DFT results

monoclinic strontium selenite in P2<sub>1</sub>/m by DFT-HSE06 → calculated band gap 5.15 eV
monoclinic Ca<sub>3</sub>P<sub>14</sub> in P2<sub>1</sub>/c by DFT-HSE06 → calculated band gap 2.13 eV